First-principles data

We ran r2SCAN+rVV10 on a neutral As atom on N's site in H-covered GaN(0001) (H on three top atoms in four, 1.05 nm² cell) (remark: includes a rearrangement of the surface) and found that its mean length of the As atom's bonds to the host (in the fourth atomic layer) is 2.38 Å.